Simulation summary

When GaPd$_2$Mg$_2$ (No. 71) is calculated with PET-OMat-S (machine-learned potential), the ΔH$_f$ is -0.6 eV atom⁻¹.